Computed values

| Crystal | Case | Functional | Remark | Result |
|---|---|---|---|---|
| Al(CH3)Br* dissociation into AlBr* and CH3* on Mo(111) | - | rev-vdW-DF2 | this method puts whole depositions too far uphill | energy change of the surface reaction, each species adsorbed on its own -0.06 eV |
| *CH3CH(CH3)NC + *O → *CH3CH(CH2)NC + *OH on Ni(111) | - | rev-vdW-DF2 | not checked against measurements | energy change of the surface reaction, each species adsorbed on its own 0.60 eV |
| the reaction MoH(NH2)Cp2* → MoHCp2* + NH2* on Mo/N-terminated β-Mo2N(001) | - | optB88-vdW//rev-vdW-DF2 | this method puts whole depositions too far uphill | energy change of the surface reaction, each species adsorbed on its own -0.05 eV |
| clean copper (111) surface | reaction Hf(MeCp)2Me(OMe) → Hf(MeCp)2(OMe)* + Me* (Hf(MeCp)2Me(OMe) = methoxo(methyl)bis(methylcyclopentadienyl)hafnium) at a full inhibitor layer of butanethiol (bound by BuSH → C4H9S* + ½ H2; 6.1 per nm²), less one molecule per cell,, 1.48 nm² of surface per supercell | r²SCAN+rVV10 | not checked against measurements; a product has no bond to the surface, and might desorb; a surface atom is drawn up, over an unknown barrier | reaction energy before product desorption, relative to the separated reactants 1.33 eV |
| surface dissociation step SiClF3* + * → SiClF2* + F* on Co/Si-terminated CoSi(100) | - | rev-vdW-DF2 | not checked against measurements | energy change of the surface reaction, each species adsorbed on its own -0.68 eV |
| bare W(110) | reaction Ru(tmm)(CO)3 → Ru(tmm)(CO)2* + CO* (Ru(tmm)(CO)3 = tricarbonyl(trimethylenemethane)ruthenium) at a full inhibitor layer of 3-hexyne (bound by hexyne → C6H9* + ½ H2; 3.4 per nm²), 1.48 nm² cell | r²SCAN+rVV10 | not checked against measurements | reaction energy before product desorption, relative to the separated reactants -0.08 eV |
| HCOO* → CO2* + H* on Ir(111) | - | RPBE//rev-vdW-DF2 | not checked against measurements | energy change of the surface reaction, each species adsorbed on its own -0.28 eV |
| the reaction SiHN(CH3)2* → SiN(CH3)2* + H* on Si-terminated NbSi2(10-12) | - | RPBE//rev-vdW-DF2 | not checked against measurements | energy change of the surface reaction, each species adsorbed on its own -0.58 eV |
| reaction SiCl2N(C(CH3)(NCH3))(CH3)* → Me-amd* + SiCl2* on Sc/Si-terminated ScSi(010) (axes c < a < b) | Me-amd: N,N'-dimethylacetamidinate | RPBE//rev-vdW-DF2 | not checked against measurements; the program warned about an electronic state | energy change of the surface reaction, each species adsorbed on its own -1.16 eV |
| a-SiCN:H with 39 at.% H (modeled as Si36N22C28H54) | reaction Si-C + CH3OH → Si-OCH3 + H-C of one molecule with one Si-C bond, one representative site, d(Si–C) = 1.89 Å, attacked Si bound to 3 N + 1 C, leaving C to 2 H + 2 Si, ∠Si–C–X = 107°, 110°, 115° | r²SCAN on r²SCAN+rVV10 geometries | the same calculation in r2SCAN+rVV10 missed its lab check on reaction energies; the glass is a bond-switching model | reaction energy relative to the gas-phase molecule and the pristine glass (negative = exothermic) 0.65 eV |
| β-Si3N4(0001) with 6.0 OH/nm² and 6.0 NH/nm² | reaction O-H* + Ru(dmbd)(CO)3 → O-Ru(CO)3(dmbd·H)* (Ru(dmbd)(CO)3 = tricarbonyl(2,3-dimethylbutadiene)ruthenium), 1.50 nm² of surface per supercell | HSE06-D3(BJ)//r²SCAN+rVV10 | not checked against measurements; the slab has a lower form | reaction energy before product desorption, relative to the separated reactants -0.39 eV |
| a-SiO2 (4.1 OH/nm²) | reaction O-H* + HfCpCl3 → O-Hf(C5H5)Cl2* + HCl (HfCpCl3 = trichloro(cyclopentadienyl)hafnium) at a full inhibitor layer of acetic acid (bound by AcOH + OH* → C2H3O2* + H2O; 3.4 per nm²), 1.45 nm² of surface per supercell | optB88-vdW//r²SCAN+rVV10 | not checked against measurements; one patch of a glass that a learned potential made; the separated products may be too high; the slab has a lower form | overall reaction energy, separated reactants to separated products 0.16 eV |
| otherwise clean Ge(001)-2×1 | reaction GeH3* → GeH2* + H* (decomposition of an adsorbed fragment; the group's H moves to a surface Ge atom that is bonded to its site, and its Ge atom bonds to a surface Ge atom that is bonded to its site) at neighbouring atoms of two dimers in one row (Ge-GeH3 and Ge-H), 2.56 nm² cell | rev-vdW-DF2//r²SCAN+rVV10 | not checked against measurements | ΔE to the best-site product found -0.22 eV |
| amorphous InGaZnO4 with 6.9 OH per nm² | reaction Ru(EtCp)2 → Ru(EtCp)* + EtCp* (Ru(EtCp)2 = bis(ethylcyclopentadienyl)ruthenium), 1.16 nm² cell | HSE06-D3(BJ)//r²SCAN+rVV10 | not checked against measurements; one patch of a glass that a learned potential made; the slab has a lower form | reaction energy before product desorption, relative to the separated reactants 0.67 eV |
| bond scission in adsorbed NH3 yielding NH2* + H* on the Ni/Si termination of NiSi(010) (Miller indices for b < a < c) | - | rev-vdW-DF2 | not checked against measurements | energy change of the surface reaction, each species adsorbed on its own -0.31 eV |
| BH2Cl* → BHCl* + H* on Rh(111) | - | optB88-vdW//rev-vdW-DF2 | not checked against measurements | energy change of the surface reaction, each species adsorbed on its own 0.19 eV |
| clean (100) surface of NiO | etch step *OH + *OH → *O + H2O(g) (H2O forming from OH and a neighbouring OH; once the site has reacted with 2 HCl), periodic surface cell, 1.38 nm² in area | RPBE//r²SCAN+rVV10 | not checked against measurements; no Hubbard U; other bonds change too; the initial surface may have a lower form | ΔE to separated products, best site found 0.15 eV |
| *CH3C(C)CHC(CH3)CH2O + *O → *CH3C(C)CHC(CH3)CHO + *OH on Ru(0001) | - | optB88-vdW//rev-vdW-DF2 | not checked against measurements | energy change of the surface reaction, each species adsorbed on its own 0.42 eV |
| the reaction CHCHC* → CHC* + CH* on Al-terminated RuAl(100) | - | RPBE//rev-vdW-DF2 | not checked against measurements | energy change of the surface reaction, each species adsorbed on its own 1.00 eV |
| the reaction TaCp2* → Ta(cyclo[CCHCHCHCH])(Cp)* + H* on Si-terminated TaSi2(10-12) | - | RPBE//rev-vdW-DF2 | this method puts whole depositions too far uphill | energy change of the surface reaction, each species adsorbed on its own -0.77 eV |
| 4H-SiC(000-1), otherwise H-terminated | reaction SiCl2(g) → SiCl2* (addition to dangling bonds; one Si atom bonds to the bare site) at a bare C atom, C-H at a neighbouring site, 0.98 nm² periodic surface cell | HSE06-D3(BJ)//r²SCAN+rVV10 | not checked against measurements | reaction energy ΔE, separated reactants → product -2.82 eV |
| Al(CH3)Cl* → AlCl* + CH3* on Al/Co-terminated CoAl(110) | - | RPBE//rev-vdW-DF2 | this method puts whole depositions too far uphill | energy change of the surface reaction, each species adsorbed on its own -0.16 eV |
| bare TiN(100) slab | reaction [C4H10N]* + Ru(tmm)(CO)3 → [C4H10N]Ru(tmm)(CO)2* + CO (Ru(tmm)(CO)3 = tricarbonyl(trimethylenemethane)ruthenium) at a full inhibitor layer of butylamine (bound by BuNH2 → C4H10N* + ½ H2; 5.6 per nm²), less one molecule per cell,, 1.78 nm² of surface per supercell | rev-vdW-DF2//r²SCAN+rVV10 | not checked against measurements | reaction energy before product desorption, relative to the separated reactants 1.59 eV |
| dissociation of adsorbed SiH2I into SiH2* and I* on Si-terminated NiSi2(111) | - | r²SCAN+rVV10//rev-vdW-DF2 | not checked against measurements | energy change of the surface reaction, each species adsorbed on its own -0.19 eV |
| Nb2O5 in the amorphous state | reaction Nb-O + H2O → Nb-OH + H-O of one molecule with one Nb-O bond, site selected as typical, Nb–O distance 2 Å, first shell of 6 O for the attacked Nb and 2 Nb for the leaving O, Nb–O–Nb = 163° | rev-vdW-DF2 on r²SCAN+rVV10 geometries | the same calculation in r2SCAN+rVV10 missed its lab check on reaction energies; a learned potential made the glass; other bonds change too; the search is unsure in glasses with a metal; the attacked bond doesn't fully break | reaction energy relative to the gas-phase molecule and the pristine glass (negative = exothermic) 0.30 eV |
| surface dissociation step AlFI2* + * → AlFI* + I* on Al/Rh-terminated RhAl(110) | - | optB88-vdW//rev-vdW-DF2 | this method puts whole depositions too far uphill; a bond is so stretched that an adsorbate may be little more than its pieces; a pose with a barely broken bond is lower | energy change of the surface reaction, each species adsorbed on its own -0.07 eV |
| reaction Ti(cyclo[CCHCHCHCH])(N(CH3)2)3* → Ti(N(CH3)2)3* + cyclo[CCHCHCHCH]* on Si-terminated C49-TiSi2(021) (axes a < c < b) | - | optB88-vdW//rev-vdW-DF2 | this method puts whole depositions too far uphill | energy change of the surface reaction, each species adsorbed on its own -0.19 eV |
| reaction Hacac* → acac* + H* on Al/Ir-terminated IrAl(110) | Hacac: acetylacetone (enol), acac: acetylacetonate | RPBE//rev-vdW-DF2 | not checked against measurements | energy change of the surface reaction, each species adsorbed on its own -0.43 eV |
| bond scission of adsorbed Al(CH3)I that gives AlI* and CH3* on the Al-terminated (110) surface of Al3Ta | - | r²SCAN+rVV10//rev-vdW-DF2 | this method puts whole depositions too far uphill; the surface itself rearranges | energy change of the surface reaction, each species adsorbed on its own 0.78 eV |
| amorphous Al2O3 with 7.2 OH per nm² | reaction O-[C3H7Cl2Si]* + MoCl5 → O-MoCl4* + [C3H7Cl2Si]Cl at a full inhibitor layer of trichloro(propyl)silane (bound by Si(nPr)Cl3 + H* → SiC3H7Cl2* + HCl; 2.7 per nm²), less one molecule per cell,, 1.11 nm² cell | rev-vdW-DF2//r²SCAN+rVV10 | not checked against measurements; one patch of a glass that a learned potential made; the slab has a lower form | reaction energy before product desorption, relative to the separated reactants -0.46 eV; overall reaction energy, separated reactants to separated products -0.23 eV |
| fluorinated wurtzite ZnO(0001), with 5.6 bridging F per nm² | etch step *ZnF2 + HCl(g) → *ZnF2-Cl + H (on 1 F) (HCl splitting its H-Cl bond), 1.08 nm² cell | r²SCAN+rVV10 | not checked against measurements; other bonds change too; the polar slab has an unscreened field; the product isn't quite the equation's | ΔE (separated reactants → product) -1.20 eV |
| bare (111) facet of bixbyite-structured In2O3 | ligand transfer O* + BF3 → O-BF2* + F*, which hands F to a top In atom (originally bonded to 5 O), periodic surface cell, 1.78 nm² in area | HSE06-D3(BJ)//r²SCAN+rVV10 | not checked against measurements; the ligand ends on another atom | ΔE_rxn (separated reactants → product) -1.54 eV |